Relaxed structures from a DFT study of Co on Al's site in AlN (P63mc)

They can include metastable forms and reference structures, such as a clean host or a free molecule. Learned potentials proposed many of the starting structures, and made any amorphous part.

A periodic cell (Al79CoN80, charge -2, net moment 2 μB), relaxed in HSE06:
160
Lattice="-12.4285 0 0 6.2142 -5.3817 9.9579 -1.5536 13.4542 0" pbc="T T T"
Al -12.418 1.791 0.006
Al -9.331 1.791 0.004
Al -12.429 7.176 0
Al -9.319 7.166 0.001
Al -10.886 9.887 0.003
Al -1.542 9.888 0.003
Al -9.345 12.546 0.001
Al -3.082 12.548 0.002
Co -12.428 12.628 0.036
Al -6.214 12.56 0.005
N -7.759 -0.898 1.911
N -4.66 -0.894 1.908
N -1.562 -0.896 1.912
N -9.315 1.805 1.913
N -6.214 1.792 1.899
N -3.107 1.794 1.901
N -0.006 1.807 1.916
N -10.876 4.485 1.902
N -7.761 4.486 1.898
N -4.661 4.481 1.893
N -1.558 4.488 1.901
N -9.318 7.166 1.902
N -6.211 7.175 1.891
N -3.111 7.167 1.898
N 0 7.173 1.903
N -10.871 9.852 1.912
N -7.767 9.865 1.899
N -4.661 9.867 1.899
N -1.558 9.853 1.911
N -10.875 -0.898 2.179
Al -10.875 0.887 2.491
Al -7.776 0.89 2.488
Al -4.66 0.896 2.489
Al -1.545 0.892 2.49
Al -9.319 3.588 2.487
Al -6.214 3.582 2.482
Al -3.106 3.586 2.486
Al -0.002 3.589 2.492
Al -10.876 6.277 2.488
Al -7.763 6.278 2.486
Al -4.662 6.276 2.484
Al -1.555 6.28 2.488
Al -9.323 8.968 2.483
Al -6.213 8.971 2.482
Al -3.105 8.968 2.481
Al 0 8.977 2.49
Al -10.886 11.662 2.487
Al -7.77 11.662 2.487
Al -4.658 11.663 2.488
Al -1.542 11.662 2.487
N -9.288 -1.815 4.42
N -6.207 -1.794 4.389
N -3.114 -1.793 4.389
N -0.034 -1.815 4.42
N -7.766 0.898 4.395
N -4.66 0.897 4.392
N -1.555 0.9 4.398
N 1.553 0.938 4.423
N -9.319 3.598 4.388
N -6.213 3.583 4.377
N -3.106 3.588 4.385
N -0.005 3.601 4.398
N -7.763 6.278 4.38
N -4.663 6.274 4.379
N -1.555 6.279 4.386
N 1.553 6.278 4.387
N -9.317 8.961 4.381
N -6.214 8.967 4.379
N -3.112 8.961 4.38
N 0 8.965 4.396
Al 1.554 -0.898 4.895
Al -7.762 -0.902 4.984
Al -4.661 -0.901 4.983
Al -1.559 -0.901 4.984
Al -9.32 1.803 4.985
Al -6.215 1.793 4.98
Al -3.107 1.795 4.982
Al -0.001 1.803 4.985
Al -7.763 4.486 4.976
Al -4.664 4.482 4.976
Al -1.558 4.49 4.986
Al 1.557 4.488 4.985
Al -9.317 7.174 4.976
Al -6.213 7.176 4.988
Al -3.111 7.175 4.976
Al 0 7.175 4.983
Al -7.769 9.863 4.973
Al -4.659 9.864 4.973
Al -1.561 9.86 4.983
Al 1.561 9.859 4.983
N 1.554 -0.897 6.848
N -6.224 -3.586 6.859
N -3.097 -3.585 6.859
N 0.001 -3.597 6.884
N 3.107 -3.597 6.885
N -7.762 -0.894 6.885
N -4.66 -0.902 6.884
N -1.559 -0.893 6.885
N -6.211 1.789 6.879
N -3.109 1.794 6.881
N -0.006 1.802 6.888
N 3.114 1.799 6.885
N -7.761 4.473 6.858
N -4.664 4.472 6.857
N -1.559 4.487 6.886
N 1.558 4.487 6.885
N -9.325 7.179 6.86
N -6.213 7.176 6.871
N -3.103 7.179 6.859
N 0 7.171 6.88
Al 0.005 -1.794 7.446
Al 3.102 -1.793 7.447
Al 1.555 0.892 7.447
Al -6.215 -1.805 7.48
Al -3.106 -1.804 7.48
Al -7.766 0.897 7.472
Al -4.661 0.893 7.473
Al -1.556 0.898 7.472
Al -6.213 3.591 7.472
Al -3.119 3.593 7.485
Al 0 3.596 7.476
Al 3.119 3.595 7.484
Al -7.767 6.274 7.497
Al -4.66 6.273 7.497
Al -1.563 6.286 7.483
Al 1.563 6.286 7.482
Al -6.214 8.975 7.487
Al -3.113 8.963 7.472
Al 0 8.964 7.471
Al 3.114 8.963 7.472
N -4.661 -4.298 9.312
N -4.511 6.184 9.312
N 4.511 6.185 9.312
N -1.548 -4.48 9.369
N 1.554 -4.48 9.372
N 4.655 -4.479 9.37
N -6.235 -1.772 9.376
N -3.087 -1.771 9.376
N 0.005 -1.795 9.358
N 3.102 -1.792 9.359
N -4.661 0.889 9.372
N -1.545 0.898 9.37
N 1.55 0.889 9.357
N 4.657 0.898 9.372
N -6.214 3.57 9.365
N -3.1 3.557 9.378
N 0.001 3.594 9.373
N 3.099 3.562 9.378
N -1.534 6.288 9.376
N 1.534 6.29 9.376
Al 1.552 -0.901 9.946
Al 0.004 1.8 9.947
Al -0.005 -3.591 9.951
Al 3.112 -3.589 9.952
Al -4.662 -0.911 9.955
Al -1.544 -0.894 9.953
Al 4.653 -0.893 9.955
Al 3.101 1.789 9.953
Al -1.565 4.493 9.952
Al 1.565 4.496 9.952

A periodic cell (Al79CoN80, charge -1, net moment 3 μB), relaxed in HSE06:
160
Lattice="-12.4285 0 0 6.2142 -5.3817 9.9579 -1.5536 13.4542 0" pbc="T T T"
Al -12.421 1.8 0
Al -9.329 1.799 -0.001
Al -1.558 4.489 -0.001
Al -12.429 7.178 0
Al -9.318 7.169 0.001
Al -9.323 12.548 -0.001
Al -3.106 12.549 -0.001
Co -12.428 12.558 0.018
Al -6.214 12.559 0.003
N -7.764 -0.898 1.907
N -4.66 -0.896 1.905
N -1.557 -0.897 1.907
N -9.319 1.798 1.907
N -6.214 1.793 1.901
N -3.107 1.794 1.902
N -0.002 1.799 1.908
N -10.875 4.485 1.901
N -7.764 4.486 1.901
N -4.661 4.483 1.898
N -1.556 4.487 1.902
N -9.32 7.171 1.902
N -6.213 7.175 1.897
N -3.11 7.172 1.9
N 0 7.175 1.902
N -10.872 9.861 1.905
N -7.767 9.866 1.9
N -4.661 9.867 1.9
N -1.556 9.861 1.905
N -10.875 -0.897 2.051
Al -10.875 0.892 2.499
Al -7.772 0.894 2.488
Al -4.661 0.897 2.49
Al -1.549 0.894 2.489
Al -9.321 3.587 2.488
Al -6.214 3.585 2.487
Al -3.107 3.587 2.488
Al -0.001 3.588 2.49
Al -10.875 6.278 2.488
Al -7.765 6.279 2.489
Al -4.662 6.277 2.489
Al -1.554 6.28 2.488
Al -9.323 8.969 2.486
Al -6.214 8.97 2.487
Al -3.106 8.97 2.486
Al 0 8.975 2.488
Al -10.879 11.662 2.499
Al -7.769 11.661 2.489
Al -4.659 11.662 2.489
Al -1.549 11.662 2.499
N -9.306 -1.804 4.411
N -6.211 -1.793 4.39
N -3.11 -1.793 4.39
N -0.016 -1.804 4.411
N -7.767 0.898 4.393
N -4.661 0.897 4.392
N -1.554 0.898 4.394
N 1.553 0.916 4.412
N -9.321 3.592 4.389
N -6.214 3.586 4.384
N -3.107 3.588 4.388
N -0.002 3.594 4.393
N -7.765 6.279 4.386
N -4.662 6.277 4.386
N -1.554 6.279 4.387
N 1.553 6.279 4.387
N -9.32 8.966 4.385
N -6.214 8.968 4.386
N -3.109 8.966 4.385
N 0 8.969 4.393
Al -7.764 -0.899 4.984
Al -4.661 -0.899 4.981
Al -1.557 -0.899 4.984
Al 1.553 -0.898 4.951
Al -9.32 1.799 4.983
Al -6.215 1.794 4.98
Al -3.107 1.794 4.98
Al -0.001 1.798 4.983
Al -7.766 4.485 4.977
Al -4.662 4.483 4.977
Al -1.556 4.488 4.981
Al 1.555 4.486 4.981
Al -9.32 7.176 4.977
Al -6.214 7.176 4.988
Al -3.109 7.176 4.977
Al 0 7.176 4.98
Al -7.769 9.865 4.977
Al -4.66 9.866 4.977
Al -1.557 9.862 4.984
Al 1.557 9.862 4.984
N -6.221 -3.585 6.868
N -3.1 -3.585 6.868
N 0 -3.593 6.884
N 3.107 -3.592 6.884
N -7.765 -0.894 6.884
N -4.66 -0.899 6.882
N -1.556 -0.895 6.884
N 1.553 -0.898 6.87
N -6.213 1.792 6.88
N -3.107 1.792 6.88
N -0.003 1.798 6.885
N 3.11 1.795 6.883
N -7.766 4.477 6.867
N -4.661 4.476 6.867
N -1.555 4.486 6.882
N 1.555 4.486 6.881
N -9.326 7.178 6.867
N -6.214 7.176 6.881
N -3.102 7.178 6.867
N 0 7.174 6.878
Al -6.215 -1.798 7.474
Al -3.106 -1.798 7.474
Al 0.001 -1.795 7.461
Al 3.106 -1.794 7.461
Al -7.767 0.898 7.471
Al -4.661 0.895 7.471
Al -1.554 0.897 7.471
Al 1.554 0.895 7.46
Al -6.214 3.591 7.47
Al -3.111 3.589 7.474
Al 0 3.592 7.472
Al 3.111 3.59 7.474
Al -7.772 6.275 7.483
Al -4.656 6.275 7.483
Al -1.557 6.282 7.474
Al 1.557 6.282 7.473
Al -6.214 8.976 7.483
Al -3.111 8.966 7.471
Al 0 8.967 7.471
Al 3.111 8.966 7.472
N -4.661 -4.366 9.336
N -7.868 6.22 9.335
N -4.561 6.219 9.335
N -1.552 -4.483 9.371
N 1.554 -4.482 9.372
N 4.659 -4.482 9.372
N -6.226 -1.776 9.372
N -3.096 -1.776 9.372
N 0.002 -1.795 9.366
N 3.105 -1.793 9.366
N -4.661 0.896 9.371
N -1.548 0.897 9.37
N 1.551 0.891 9.365
N 4.658 0.9 9.371
N -6.214 3.583 9.369
N -3.098 3.568 9.371
N 0.001 3.589 9.37
N 3.096 3.57 9.372
N -1.538 6.281 9.371
N 1.538 6.282 9.371
Al -0.003 -3.59 9.956
Al 3.11 -3.589 9.956
Al -4.661 -0.901 9.956
Al -1.548 -0.894 9.957
Al 1.552 -0.9 9.954
Al 0.002 1.796 9.954
Al 3.102 1.789 9.956
Al -4.653 4.487 9.956
Al -1.556 4.487 9.955
Al 1.556 4.489 9.955
Al 4.653 4.488 9.956

A periodic cell (Al79CoN80, charge +1, net moment 5 μB), relaxed in HSE06:
160
Lattice="-12.4285 0 0 6.2142 -5.3817 9.9579 -1.5536 13.4542 0" pbc="T T T"
Al -12.458 1.807 0.01
Al -9.293 1.807 0.01
Al -6.207 1.8 0.001
Al -3.115 1.8 0.001
Al -10.875 4.486 0.002
Al -7.765 4.488 0.001
Al -4.661 4.487 0.002
Al -1.557 4.487 0.001
Al -12.428 7.166 0
Al -9.321 7.172 0
Al -6.214 7.176 0.002
Al -3.108 7.172 0.001
Al -10.878 9.835 0.009
Al -1.551 9.835 0.009
Al -7.767 9.865 0.001
Al -4.662 9.865 0.002
Al -9.296 12.576 0.009
Al -6.214 12.559 -0.001
Al -3.133 12.576 0.009
N -10.875 -0.897 1.891
N -7.767 -0.895 1.898
N -4.66 -0.896 1.899
N -1.554 -0.895 1.899
N -9.32 1.793 1.899
N -6.215 1.793 1.9
N -3.106 1.793 1.9
N -0.001 1.794 1.899
N -10.875 4.483 1.901
N -7.768 4.484 1.901
N -4.66 4.484 1.902
N -1.553 4.484 1.9
N -9.322 7.175 1.901
N -6.214 7.176 1.905
N -3.106 7.176 1.901
N 0 7.176 1.9
N -10.876 9.865 1.899
N -7.769 9.868 1.902
N -4.659 9.868 1.902
N -1.552 9.865 1.899
Al -10.875 0.931 2.497
Al -7.763 0.9 2.497
Al -4.66 0.898 2.491
Al -1.558 0.9 2.497
Al -9.32 3.595 2.493
Al -6.213 3.588 2.49
Al -3.107 3.588 2.491
Al -0.002 3.595 2.493
Al -10.875 6.278 2.49
Al -7.768 6.278 2.488
Al -4.66 6.277 2.488
Al -1.553 6.278 2.49
Al -9.317 8.965 2.491
Al -6.214 8.97 2.488
Al -3.112 8.965 2.492
Al 0 8.964 2.496
Al -10.846 11.644 2.496
Al -1.582 11.644 2.496
Al -7.762 11.659 2.492
Al -4.667 11.659 2.492
N -9.325 -1.791 4.383
N -6.216 -1.792 4.39
N -3.106 -1.792 4.39
N 0.003 -1.791 4.384
N -7.769 0.897 4.391
N -4.66 0.897 4.39
N -1.553 0.897 4.391
N 1.553 0.894 4.384
N -9.323 3.586 4.391
N -6.215 3.587 4.392
N -3.106 3.587 4.391
N 0 3.586 4.39
N -7.771 6.278 4.392
N -4.659 6.278 4.392
N -1.553 6.279 4.391
N 1.553 6.278 4.391
N -9.323 8.972 4.391
N -6.214 8.973 4.392
N -3.105 8.972 4.391
N 0 8.97 4.391
Al -7.767 -0.894 4.982
Al -4.661 -0.895 4.98
Al -1.555 -0.894 4.982
Al 1.553 -0.896 4.985
Al -9.32 1.794 4.982
Al -6.213 1.793 4.98
Al -3.108 1.794 4.981
Al -0.002 1.795 4.983
Al -7.768 4.481 4.974
Al -4.66 4.482 4.974
Al -1.553 4.484 4.979
Al 1.552 4.484 4.98
Al -9.325 7.176 4.974
Al -6.214 7.176 4.959
Al -3.104 7.176 4.974
Al 0 7.174 4.98
Al -7.77 9.869 4.975
Al -4.659 9.869 4.975
Al -1.552 9.866 4.981
Al 1.551 9.866 4.981
N -6.214 -3.589 6.881
N -3.107 -3.589 6.881
N 0.001 -3.585 6.879
N 3.107 -3.586 6.879
N -7.769 -0.899 6.88
N -4.66 -0.898 6.88
N -1.552 -0.898 6.88
N 1.554 -0.896 6.879
N -6.214 1.792 6.88
N -3.107 1.793 6.881
N 0.001 1.793 6.88
N 3.106 1.793 6.88
N -7.767 4.485 6.882
N -4.661 4.485 6.882
N -1.553 4.484 6.881
N 1.554 4.485 6.881
N -9.321 7.177 6.881
N -6.214 7.175 6.868
N -3.107 7.177 6.881
N 0 7.176 6.881
Al -7.767 6.279 7.427
Al -4.662 6.279 7.427
Al -6.214 8.968 7.427
Al -6.214 -1.791 7.466
Al -3.107 -1.791 7.466
Al 0.001 -1.792 7.471
Al 3.106 -1.792 7.471
Al -7.769 0.896 7.468
Al -4.66 0.896 7.468
Al -1.553 0.897 7.469
Al 1.553 0.898 7.472
Al -6.214 3.583 7.463
Al -3.105 3.586 7.466
Al 0 3.587 7.469
Al 3.104 3.586 7.466
Al -1.551 6.277 7.465
Al 1.551 6.277 7.465
Al -3.103 8.972 7.464
Al 0 8.971 7.467
Al 3.103 8.973 7.463
N -4.661 -4.482 9.365
N -1.551 -4.482 9.367
N 1.553 -4.485 9.368
N 4.658 -4.483 9.366
N -6.213 -1.796 9.368
N -3.108 -1.797 9.369
N 0 -1.792 9.37
N 3.106 -1.792 9.37
N -4.66 0.896 9.369
N -1.554 0.898 9.37
N 1.553 0.899 9.371
N 4.66 0.897 9.369
N -6.214 3.585 9.367
N -3.109 3.591 9.369
N 0 3.589 9.371
N 3.109 3.591 9.369
N -7.771 6.278 9.365
N -4.659 6.278 9.365
N -1.557 6.278 9.368
N 1.556 6.278 9.368
Co -6.215 7.176 9.953

A periodic cell (Al79CoN80, net moment 4 μB), relaxed in HSE06:
160
Lattice="-12.4285 0 0 6.2142 -5.3817 9.9579 -1.5536 13.4542 0" pbc="T T T"
Al -12.44 1.806 0.006
Al -9.309 1.805 0.006
Al -10.875 4.485 -0.001
Al -7.764 4.488 -0.001
Al -1.557 4.488 -0.001
Al -9.319 7.172 -0.001
Al -10.873 9.852 0.003
Al -1.555 9.852 0.003
Al -9.318 12.557 -0.001
Al -3.11 12.557 -0.001
N -10.875 -0.886 1.946
N -7.766 -0.896 1.898
N -4.66 -0.897 1.899
N -1.554 -0.896 1.898
N -9.318 1.799 1.903
N -6.214 1.793 1.898
N -3.107 1.793 1.899
N -0.002 1.799 1.904
N -10.875 4.485 1.9
N -7.766 4.486 1.9
N -4.66 4.484 1.899
N -1.554 4.486 1.9
N -9.321 7.175 1.9
N -6.213 7.176 1.899
N -3.107 7.175 1.9
N 0 7.176 1.9
N -10.875 9.866 1.902
N -7.767 9.867 1.899
N -4.66 9.867 1.899
N -1.553 9.866 1.902
Al -10.875 0.911 2.496
Al -7.767 0.897 2.49
Al -4.66 0.897 2.488
Al -1.553 0.898 2.49
Al -9.32 3.592 2.49
Al -6.213 3.587 2.487
Al -3.107 3.588 2.488
Al -0.001 3.592 2.491
Al -10.875 6.279 2.488
Al -7.766 6.28 2.488
Al -4.661 6.278 2.488
Al -1.554 6.28 2.488
Al -9.321 8.97 2.488
Al -6.214 8.971 2.487
Al -3.107 8.97 2.488
Al 0 8.97 2.491
Al -10.869 11.662 2.49
Al -7.767 11.661 2.488
Al -4.661 11.661 2.488
Al -1.558 11.662 2.49
N -9.318 -1.795 4.392
N -6.214 -1.793 4.389
N -3.107 -1.793 4.389
N -0.003 -1.795 4.392
N -7.768 0.897 4.39
N -4.66 0.897 4.389
N -1.553 0.897 4.39
N 1.553 0.904 4.396
N -9.321 3.59 4.389
N -6.214 3.586 4.386
N -3.106 3.587 4.387
N 0 3.59 4.391
N -7.767 6.279 4.389
N -4.661 6.278 4.389
N -1.553 6.279 4.388
N 1.553 6.279 4.388
N -9.321 8.97 4.388
N -6.214 8.971 4.388
N -3.107 8.97 4.388
N 0 8.97 4.391
Al -7.767 -0.897 4.979
Al -4.66 -0.897 4.978
Al -1.554 -0.896 4.98
Al 1.554 -0.896 4.973
Al -9.32 1.796 4.98
Al -6.214 1.793 4.978
Al -3.107 1.794 4.978
Al -0.001 1.797 4.981
Al -7.767 4.483 4.974
Al -4.661 4.482 4.974
Al -1.554 4.486 4.978
Al 1.554 4.486 4.979
Al -9.322 7.177 4.975
Al -6.214 7.177 4.975
Al -3.106 7.177 4.974
Al 0 7.176 4.978
Al -7.768 9.867 4.976
Al -4.66 9.868 4.976
Al -1.554 9.866 4.979
Al 1.554 9.866 4.979
N -6.215 -3.587 6.877
N -3.106 -3.587 6.877
N 0 -3.589 6.879
N 3.108 -3.588 6.879
N -7.767 -0.897 6.879
N -4.66 -0.898 6.879
N -1.553 -0.897 6.879
N 1.554 -0.897 6.876
N -6.213 1.792 6.878
N -3.107 1.792 6.878
N 0 1.795 6.88
N 3.108 1.793 6.88
N -7.766 4.48 6.872
N -4.661 4.479 6.872
N -1.554 4.484 6.879
N 1.555 4.485 6.879
N -9.323 7.177 6.873
N -6.214 7.177 6.878
N -3.104 7.177 6.873
N 0 7.175 6.878
Al -6.214 -1.793 7.468
Al -3.106 -1.793 7.469
Al 0.001 -1.794 7.466
Al 3.107 -1.794 7.466
Al -7.768 0.897 7.468
Al -4.66 0.896 7.467
Al -1.553 0.897 7.468
Al 1.554 0.896 7.466
Al -6.214 3.586 7.466
Al -3.107 3.586 7.467
Al 0 3.589 7.468
Al 3.108 3.587 7.468
Al -7.771 6.275 7.454
Al -4.657 6.275 7.454
Al -1.554 6.279 7.467
Al 1.554 6.279 7.467
Al -6.214 8.972 7.462
Al -3.107 8.969 7.466
Al 0 8.969 7.466
Al 3.107 8.969 7.466
N -7.802 6.244 9.345
N -4.627 6.244 9.345
N -1.553 -4.485 9.367
N 1.554 -4.485 9.367
N 4.661 -4.485 9.368
N -4.66 -4.43 9.367
N -6.218 -1.787 9.369
N -3.102 -1.786 9.369
N 0.001 -1.795 9.368
N 3.107 -1.794 9.368
N -4.66 0.896 9.368
N -1.551 0.898 9.368
N 1.552 0.895 9.367
N 4.659 0.898 9.368
N -6.214 3.582 9.367
N -3.104 3.58 9.368
N 0 3.589 9.368
N 3.104 3.581 9.368
N -1.551 6.279 9.367
N 1.551 6.279 9.367
Co -6.214 7.185 9.941
Al 0.001 -3.589 9.956
Al 3.106 -3.588 9.956
Al 1.553 -0.898 9.956
Al -6.214 1.79 9.957
Al 0.001 1.795 9.956
Al 3.105 1.791 9.957
Al -1.554 4.484 9.956
Al 1.554 4.485 9.956
Al 0 7.176 9.957

A periodic cell (Al79CoN80, charge -1, net moment 3 μB), relaxed in HSE06:
160
Lattice="-12.4285 0 0 6.2142 -5.3817 9.9579 -1.5536 13.4542 0" pbc="T T T"
Al -9.318 7.169 -0.001
Co -12.428 12.558 0.016
Al -6.214 12.559 0.002
N -7.763 -0.898 1.905
N -4.66 -0.896 1.903
N -1.557 -0.897 1.905
N -9.318 1.799 1.905
N -6.214 1.793 1.899
N -3.107 1.794 1.9
N -0.002 1.799 1.906
N -10.875 4.485 1.9
N -7.764 4.486 1.899
N -4.66 4.483 1.896
N -1.556 4.487 1.9
N -9.319 7.171 1.9
N -6.212 7.175 1.895
N -3.109 7.172 1.899
N 0 7.175 1.9
N -10.872 9.861 1.903
N -7.767 9.866 1.898
N -4.661 9.867 1.898
N -1.555 9.861 1.903
N -10.874 -0.897 2.049
Al -10.874 0.893 2.497
Al -7.772 0.894 2.487
Al -4.66 0.897 2.488
Al -1.549 0.895 2.487
Al -9.32 3.587 2.486
Al -6.214 3.585 2.485
Al -3.106 3.587 2.487
Al -0.001 3.588 2.488
Al -10.875 6.278 2.487
Al -7.765 6.279 2.488
Al -4.662 6.278 2.487
Al -1.554 6.28 2.487
Al -9.322 8.969 2.485
Al -6.213 8.97 2.485
Al -3.106 8.97 2.484
Al 0 8.975 2.487
Al -10.879 11.662 2.497
Al -7.769 11.662 2.488
Al -4.659 11.662 2.488
Al -1.549 11.662 2.497
N -9.305 -1.804 4.41
N -6.211 -1.793 4.388
N -3.11 -1.793 4.388
N -0.016 -1.803 4.41
N -7.767 0.898 4.392
N -4.66 0.897 4.39
N -1.554 0.898 4.392
N 1.554 0.916 4.41
N -9.32 3.593 4.387
N -6.213 3.586 4.383
N -3.106 3.588 4.386
N -0.002 3.594 4.392
N -7.765 6.279 4.385
N -4.662 6.277 4.384
N -1.553 6.279 4.386
N 1.553 6.279 4.386
N -9.32 8.967 4.383
N -6.214 8.968 4.384
N -3.109 8.967 4.383
N 0 8.969 4.391
Al 1.554 -0.898 4.949
Al -7.764 -0.898 4.982
Al -4.66 -0.899 4.98
Al -1.557 -0.898 4.982
Al -9.32 1.799 4.982
Al -6.215 1.794 4.979
Al -3.106 1.794 4.978
Al -0.001 1.799 4.982
Al -7.765 4.485 4.976
Al -4.662 4.484 4.976
Al -1.555 4.488 4.98
Al 1.555 4.487 4.979
Al -9.32 7.176 4.975
Al -6.213 7.176 4.987
Al -3.108 7.176 4.975
Al 0 7.176 4.978
Al -7.768 9.865 4.975
Al -4.66 9.866 4.975
Al -1.557 9.862 4.982
Al 1.557 9.862 4.982
N -6.22 -3.585 6.866
N -3.1 -3.585 6.866
N 0.001 -3.593 6.883
N 3.107 -3.592 6.883
N -7.765 -0.894 6.882
N -4.66 -0.899 6.881
N -1.555 -0.894 6.882
N 1.554 -0.897 6.869
N -6.212 1.792 6.879
N -3.107 1.793 6.878
N -0.003 1.798 6.883
N 3.11 1.795 6.882
N -7.765 4.477 6.866
N -4.661 4.477 6.866
N -1.555 4.486 6.88
N 1.555 4.486 6.88
N -9.325 7.179 6.866
N -6.213 7.176 6.88
N -3.102 7.178 6.866
N 0 7.174 6.876
Al -6.215 -1.798 7.473
Al -3.106 -1.798 7.473
Al 0.002 -1.795 7.459
Al 3.106 -1.794 7.459
Al -7.766 0.898 7.47
Al -4.66 0.896 7.469
Al -1.554 0.898 7.469
Al 1.554 0.895 7.459
Al -6.214 3.591 7.469
Al -3.111 3.589 7.472
Al 0 3.592 7.47
Al 3.112 3.59 7.473
Al -7.772 6.275 7.481
Al -4.655 6.275 7.481
Al -1.557 6.283 7.472
Al 1.557 6.283 7.472
Al -6.214 8.976 7.482
Al -3.111 8.966 7.47
Al 0 8.967 7.47
Al 3.112 8.966 7.47
N -4.661 -4.366 9.334
N -7.868 6.22 9.333
N -4.56 6.219 9.333
N -1.552 -4.483 9.37
N 1.554 -4.482 9.37
N 4.659 -4.482 9.37
N -6.226 -1.776 9.371
N -3.095 -1.776 9.371
N 0.002 -1.795 9.364
N 3.105 -1.792 9.365
N -4.661 0.896 9.369
N -1.548 0.897 9.369
N 1.551 0.892 9.363
N 4.658 0.9 9.37
N -6.214 3.584 9.368
N -3.097 3.568 9.37
N 0.001 3.589 9.369
N 3.097 3.57 9.37
N -1.538 6.281 9.37
N 1.538 6.282 9.37
Al -6.207 -3.582 9.956
Al -3.114 -3.582 9.955
Al -0.003 -3.59 9.954
Al 3.111 -3.588 9.955
Al -4.661 -0.901 9.954
Al -1.547 -0.894 9.955
Al 1.553 -0.9 9.952
Al 4.657 -0.892 9.956
Al -6.214 1.797 9.956
Al 0.003 1.796 9.952
Al 3.102 1.79 9.955
Al -4.653 4.487 9.954
Al -1.556 4.487 9.953
Al 1.556 4.489 9.953
Al 4.653 4.488 9.954
Al -3.109 7.166 9.956
Al 3.109 7.167 9.955

A periodic cell (Al79CoN80, charge -1, net moment 3 μB), relaxed in HSE06:
160
Lattice="-12.4285 0 0 6.2142 -5.3817 9.9579 -1.5536 13.4542 0" pbc="T T T"
Al -9.318 7.169 0
Co -12.428 12.558 0.016
Al -6.214 12.56 0.002
N -7.763 -0.898 1.905
N -4.66 -0.895 1.903
N -1.557 -0.897 1.906
N -9.318 1.799 1.906
N -6.214 1.793 1.899
N -3.107 1.794 1.901
N -0.002 1.8 1.907
N -10.875 4.485 1.9
N -7.764 4.486 1.899
N -4.66 4.483 1.897
N -1.555 4.487 1.9
N -9.319 7.171 1.9
N -6.212 7.176 1.895
N -3.109 7.172 1.899
N 0 7.175 1.9
N -10.872 9.861 1.904
N -7.766 9.866 1.899
N -4.661 9.867 1.899
N -1.555 9.862 1.904
N -10.874 -0.897 2.049
Al -10.874 0.893 2.498
Al -7.772 0.894 2.487
Al -4.66 0.897 2.488
Al -1.549 0.895 2.487
Al -9.32 3.587 2.486
Al -6.214 3.585 2.485
Al -3.106 3.587 2.487
Al -0.001 3.588 2.489
Al -10.875 6.279 2.487
Al -7.765 6.279 2.488
Al -4.662 6.278 2.487
Al -1.554 6.28 2.487
Al -9.322 8.97 2.485
Al -6.213 8.97 2.486
Al -3.106 8.97 2.484
Al 0 8.975 2.487
Al -10.879 11.662 2.498
Al -7.769 11.662 2.488
Al -4.659 11.662 2.488
Al -1.549 11.662 2.497
N -9.305 -1.803 4.41
N -6.211 -1.793 4.389
N -3.11 -1.793 4.389
N -0.016 -1.803 4.41
N -7.767 0.898 4.392
N -4.66 0.898 4.39
N -1.554 0.898 4.393
N 1.554 0.916 4.411
N -9.32 3.593 4.387
N -6.213 3.586 4.383
N -3.106 3.588 4.386
N -0.002 3.594 4.392
N -7.765 6.279 4.385
N -4.662 6.277 4.385
N -1.553 6.279 4.386
N 1.553 6.279 4.386
N -9.32 8.967 4.384
N -6.214 8.969 4.384
N -3.109 8.967 4.383
N 0 8.969 4.391
Al 1.554 -0.897 4.95
Al -7.764 -0.898 4.983
Al -4.66 -0.898 4.98
Al -1.557 -0.898 4.982
Al -9.32 1.799 4.982
Al -6.215 1.794 4.979
Al -3.106 1.794 4.979
Al -0.001 1.799 4.982
Al -7.765 4.485 4.976
Al -4.662 4.484 4.976
Al -1.555 4.488 4.98
Al 1.555 4.487 4.979
Al -9.32 7.176 4.976
Al -6.213 7.176 4.987
Al -3.108 7.176 4.976
Al 0 7.176 4.978
Al -7.768 9.866 4.976
Al -4.66 9.866 4.975
Al -1.557 9.863 4.982
Al 1.558 9.863 4.982
N -6.22 -3.585 6.867
N -3.1 -3.585 6.867
N 0.001 -3.592 6.883
N 3.107 -3.592 6.883
N -7.765 -0.894 6.883
N -4.66 -0.898 6.881
N -1.555 -0.894 6.882
N 1.554 -0.897 6.869
N -6.212 1.793 6.879
N -3.107 1.793 6.878
N -0.003 1.798 6.883
N 3.11 1.796 6.882
N -7.765 4.478 6.866
N -4.661 4.477 6.866
N -1.555 4.486 6.88
N 1.555 4.486 6.88
N -9.325 7.179 6.866
N -6.213 7.176 6.88
N -3.102 7.179 6.866
N 0 7.174 6.877
Al -6.214 -1.798 7.473
Al -3.106 -1.798 7.473
Al 0.002 -1.794 7.459
Al 3.106 -1.794 7.459
Al -7.767 0.898 7.47
Al -4.66 0.896 7.469
Al -1.554 0.898 7.469
Al 1.554 0.895 7.459
Al -6.213 3.591 7.469
Al -3.111 3.589 7.472
Al 0 3.592 7.47
Al 3.112 3.591 7.473
Al -7.772 6.276 7.482
Al -4.655 6.275 7.482
Al -1.556 6.283 7.472
Al 1.557 6.283 7.472
Al -6.214 8.976 7.482
Al -3.111 8.966 7.47
Al 0 8.967 7.47
Al 3.112 8.967 7.47
N -4.661 -4.366 9.334
N -7.867 6.22 9.334
N -4.561 6.219 9.334
N -1.552 -4.483 9.37
N 1.554 -4.482 9.37
N 4.659 -4.482 9.37
N -6.226 -1.776 9.371
N -3.095 -1.776 9.371
N 0.002 -1.795 9.364
N 3.105 -1.792 9.365
N -4.661 0.896 9.369
N -1.548 0.897 9.369
N 1.551 0.892 9.364
N 4.658 0.9 9.37
N -6.214 3.584 9.368
N -3.097 3.568 9.37
N 0.001 3.589 9.369
N 3.097 3.571 9.37
N -1.538 6.281 9.37
N 1.538 6.283 9.37
Al -6.207 -3.582 9.956
Al -3.114 -3.582 9.956
Al -0.003 -3.59 9.954
Al 3.111 -3.588 9.955
Al -4.661 -0.9 9.954
Al -1.547 -0.894 9.955
Al 1.553 -0.9 9.952
Al 4.657 -0.892 9.956
Al -6.214 1.797 9.956
Al 0.003 1.796 9.953
Al 3.102 1.79 9.955
Al -4.653 4.488 9.954
Al -1.556 4.488 9.954
Al 1.556 4.49 9.954
Al 4.653 4.488 9.955
Al -3.109 7.167 9.956
Al 3.109 7.168 9.956
